First-principles data

h-boron nitride (P63/mmc, hexagonal), defect pair of O substituting for N and Si substituting for B, at the measured lattice, charge +1, spin 1/2, about Cs symmetry, nucleus: B with 3 N at 1.42 to 1.47 Å, 2.65 Å from the atom with the most spin, mean of 2 alike
functional: r²SCAN on HSE06 geometries
remark: in a test radical the isotropic part was over 25% off the all-electron value
isotropic hyperfine parameter a for ¹¹B: -1.15 MHz
¹¹B anisotropic hyperfine constant b (A∥ = a + 2b): 0.74 MHz